{"compound": "Heusler Co2ZrSn", "space_group": "Fm-3m", "method": "r²SCAN", "states at Fermi level with spin-orbit coupling [per eV per atom]": 0.19}
{"compound": "Ca3Pt2Ge3", "space_group": "Cmcm", "method": "r²SCAN", "states at the Fermi level per eV per atom of its element (Ca 3d)": 0.32, "states at the Fermi level per eV per atom of its element (Pt 5d)": 0.32, "states at the Fermi level per eV per atom of its element (Ge 4s)": 0.029, "states at the Fermi level per eV per atom of its element (Ge 4p)": 0.55}
{"compound": "NiAuBi2", "space_group": "P-3m1", "method": "r²SCAN", "states at the Fermi level per eV per atom of its element (Ni 3d)": 0.49, "states at the Fermi level per eV per atom of its element (Au 5d)": 0.11, "states at the Fermi level per eV per atom of its element (Bi 6s)": 0.037, "states at the Fermi level per eV per atom of its element (Bi 6p)": 0.44}
{"compound": "Cs3HClF", "space_group": "P21/m", "method": "r²SCAN+rVV10", "volume [Å³/atom]": 32.9}
{"compound": "SrAuZn", "space_group": "Pnma", "method": "r²SCAN", "states at the Fermi level per eV per atom of its element (Sr 4d)": 0.71, "states at the Fermi level per eV per atom of its element (Au 5d)": 0.053, "states at the Fermi level per eV per atom of its element (Zn 3d)": 0.004}
{"compound": "Ba2YBiO6", "space_group": "R-3", "method": "r²SCAN", "electron effective mass [m_e]": 0.56}
{"compound": "Sc8As3P3S", "space_group": "R-3m", "method": "r²SCAN", "shear modulus [GPa]": 63.1, "Young's modulus [GPa]": 154, "Poisson ratio": 0.22, "density [g/cm³]": 3.88, "hydrostatic bulk modulus [GPa]": 91.7, "universal anisotropy index": 0.42}
{"compound": "BaCe2MnS5", "space_group": "I4/mcm", "method": "r²SCAN", "hole mass (in the ab plane) [m_e]": 22}